Computed values

crystal  space group  system  theory  remark  ionization potential (IP) [eV]
Al3BNP3(010) slab  Cm, monoclinic  5.2 Å slab  r2SCAN+D4  -  5.33
AgH3NBr(010) slab  P21/m, monoclinic  8.9 Å slab  r2SCAN  -  5.40
Sr2CaBN3  P4/mmm  (110) surface, 7.8 Å film  HSE06  -  3.20
Mg2GeO4(001) slab  Fddd, orthorhombic  10.8 Å slab  vdW-DF2  -  7.17
PbZnTe2  P3m1, trigonal  2D sheet, 1 monolayer  HSE06+D3  doubtful  5.93
Pb2CdSSe2(010) slab  Imm2, orthorhombic  8.9 Å slab  HSE06  -  4.71
ScInS3  P21/m, monoclinic  2D sheet, 1 monolayer  HSEsol  -  7.12
Ba2Cu2O3  -  (100) film, about 13 Å thick (on the ordered crystal's own axes), with Ca for the outermost Ba  HSE06  -  5.04
SrLaCuSe3  P21/m  (010) surface, 4.1 Å film  HSE06  -  5.60
Sc2Te3(100) slab  Fddd, orthorhombic  6.1 Å slab  HSEsol  -  5.14
SrIn2I4(001) slab  C2/m, monoclinic  16.4 Å slab  r2SCAN-L  -  5.61
LuInI6  C2, monoclinic  2D sheet, 2L  LDA  -  6.61
PdSe(101) slab  P42/mmc, tetragonal  6.3 Å slab  r2SCAN  -  5.30
KIrS2  P-3m1  (11-20) surface, 14.7 Å film  MS-PBEl  -  3.18
MgGaAs(100) slab  C2, monoclinic  11.1 Å slab  PBEsol  -  4.47
Cs2KIrF6(110) slab  Fm-3m, cubic  9.6 Å slab  HISS  -  5.89
ordered Ba0.5Ca1.5Ge(010) slab  Pmc21, orthorhombic  9.0 Å slab  TM  -  2.78
GaTaO4(100) slab  C2/m, monoclinic  12.0 Å slab  HSE03  -  5.49
ordered BiOBr0.5I0.5  -  neutral Bi-on-I antisite (BiI) in a sheet, 24-site supercell  r2SCAN  doubtful  5.71
LiF2H(10-10) slab  R-3m, rhombohedral  5.2 Å slab  HSE06  -  10.10
Zr3S2Se4  -  2D sheet  vdW-DF-cx  -  5.74
Cs3H2F  Immm  (001) surface, 19.6 Å film  BLYP  -  2.47
PbO2  C2/m  (001) surface, 8.4 Å film  HISS  -  9.10
MgBe2S3  Cc  (010) surface, 5.5 Å film  PBEsol  -  5.88
Li3Tl2Br5  C2/m  (010) surface, 6.3 Å film  GAM  -  5.98
Ra2TeH2(101) slab  I4/mmm, tetragonal  4.2 Å slab  r2SCAN  -  3.31
CdGeN2(110) slab  I-42d, tetragonal  6.9 Å slab  HSE06  -  6.12
BaBi2O4  R-3m  sheet, 2 layers  HISS  -  5.26
SrCaCr2O8  I-4m2  (100) surface, 3.7 Å film  PBEsol  -  7.13
CaBi2F8(101) slab  I4/mmm, tetragonal  10.0 Å slab  HSE06  -  8.72
PbCl2  -  (001)-oriented film, approximately 9 Å thick, with F on the outermost Cl sites  r2SCAN+rVV10  -  6.70
GaAl2Sb3  Cc  (010) surface, 6.5 Å film  r2SCAN+D4  -  5.08